DFT results

formula	space group	system	functional	minimum optical phonon frequency ω_min at the Γ point (imaginary modes negative) [cm^-1]
SnP3	Pmm2	on the lattice of SnAs3	HSE06	-272.0